K2H6GeO6 in No. 148 | DFT (PBEsol) | lowest optical phonon at the zone centre (negative if imaginary): 96.23 cm⁻¹ | mean electronic relative permittivity: 2.809 | long-wavelength refractive index (mean over directions): 1.676 | birefringence (extraordinary less ordinary index): 0.026
Cs2Na2HgP2 in No. 166 | DFT (PBEsol) | elastic Debye temperature: 113.2 K